PBEsol run on Ti5Ag2C3 in R-3m finished: 300 K nanowire resistivity for a square cross section 8 nm on a side = 49.2 micro-ohm cm
r2SCAN run on triclinic Li4Al3Ge3Nb5O25 in P1 finished: bulk modulus = 173 GPa
r2SCAN run on MgZnF4 in I-4m2 finished: elastic shear modulus = 27 GPa, Young's modulus = 73 GPa
r2SCAN+U run on triclinic Zn5Be4Fe3Si6O24 in P1 finished: bulk modulus = 143 GPa
r2SCANh run on monoclinic CaBiGaTiO6 in Pc (remark: without LO-TO splitting) finished: ω_max(Γ) = 758 cm⁻¹
r2SCAN run on rhombohedral MgMn(CN2)2 in R-3m finished: E_f = -0.5 eV/atom
r2SCAN+rVV10 run on BaTe2O6 in Cmcm, (110) surface finished: surface energy γ = 0.8 J m⁻²
strained cells' levels (r2SCAN, without spin-orbit coupling) run on orthorhombic In4Se3 in Pnnm, temperature: 600, bands: hse06, carriers: holes, doping: 19 finished: deformation potential E_def of the valence band = 2.6 eV
r2SCAN+rVV10 run on cubic MgCd3Se4 in P-43m finished: bulk modulus = 53 GPa
r2SCAN+rVV10 run on orthorhombic CdAl2SiN4 in Pmn21 finished: net spin moment = 0.0 Bohr magnetons per atom
AMSET (on r2SCAN's bands) run on Li10Au3Zn4GaAl2As10 in C222, wavelength: 780, thickness: 2500, diameter: 30, bias: 5, gap: HSE06, bands: semilocal finished: electron mobility in the photodiode = 1446.1 cm²/(V s), μh (photodiode) = 108.3 cm²/(V s)
r2SCAN run on chalcopyrite ZnSiSb2 finished: calculated direct gap Eg^dir = 0.95 eV